Calculated properties

LDA+SOC run on orthorhombic TaSi2 (space group Cmcm), on the lattice of HfSi2 finished: density of states within about 0.2 eV of the Fermi level = 0.453 states/eV per atom
PET-OMat-S (machine-learned potential) run on tetragonal NiZnHf (space group I4mm) finished: formation energy = -0.29 eV per atom
PBEsol run on tetragonal GaZnTi2 (space group P4/mmm) finished: bulk modulus = 127 GPa
PBEsol run on tetragonal BiSbNb2O8 (space group I-4) finished: formation energy = -2.11 eV per atom